ωB97M-V/SMD//B3LYP-D4 gives the O–O-preserving pathway for Hf–N cleavage by H₂O₂(aq) in a Hf(OH)₃-NHHf(OH)₃ cluster representing the oxidized surface of hafnium nitride (3 additional explicit H₂O, etchant at 1 mol L⁻¹, path starting with binding of the new group at the metal center) (remark: this method missed its lab check; the metal has fewer neighbors than in many solids, so may react far more easily than its film; the metal may hold too few waters; ωB97M-V's barriers on metals are below measured ones; forms with a further bridge, which can be much lower, were left out) a ΔΔG‡_solv (continuum model, 25 °C) of -16.7 kJ mol⁻¹, a ΔZPVE term in ΔG‡ (25 °C) of -0.2 kJ mol⁻¹, a thermal enthalpy contribution to the Gibbs free energy of activation at 25 °C of -0.7 kJ mol⁻¹ and an entropic contribution (−TΔS‡) to the Gibbs free energy of activation at 25 °C of 0.3 kJ mol⁻¹.